Calculations on Sn$_4$NiLu [Cmmm] (r2SCAN structure, axes a < c < b) with LAK + Boltzmann transport with a constant mean free path (remark: not checked against measurements) yield a transverse orbital magnetoresistance Δρ/ρ at Bλ = 100 T nm (averaged over three axes) of 6.1 %, a transverse orbital magnetoresistance Δρ/ρ at Bλ = 1000 T nm (averaged over three axes) of 110 %, an orbital Δρ/ρ (B ∥ I, three-axis average, Bℓ = 100 T nm) of 2.7 % and an orbital Δρ/ρ (B ∥ I, three-axis average, Bℓ = 1000 T nm) of 28 %.
With RPBE, we obtain for Mo [Im$\bar{3}$m] (in compression along [111], other stresses relaxed) (remark: past the first instability in r2SCAN) a true compressive stress at 24% compression of 190.8 GPa, a true compressive stress at 26% compression of 231.8 GPa, a true compressive stress at 28% compression of 279.1 GPa and a true compressive stress at 30% compression of 337.8 GPa.
Calculations on the reaction HCOOH(g) → 3/4 CO2(g) + 1/4 CH4(g) + 1/2 H2O(g) with rev-vdW-DF2 (remark: not checked against measurements) yield an E$_{elec}$(products) − E$_{elec}$(reactants) of -0.48 eV, a ΔG at 200 °C with each gas at 1 bar of -0.78 eV, a ΔG at 300 °C with each gas at 1 bar of -0.84 eV and a ΔG at 400 °C with each gas at 1 bar of -0.90 eV.
With harmonic transition-state theory on RPBE//rev-vdW-DF2, we obtain for the surface step AlH(CH$_3$)$_2$F* + IrF$_5$* → Al(CH$_3$)$_2$F* + IrHF$_5$* on the Al/Ir-terminated (110) face of IrAl (remark: a lower minimum than the products' lies just after the saddle; only an estimate, as no saddle converged) a log10 of the reverse reaction rate per site in s⁻¹ at unit coverages and 300 °C of 12.8.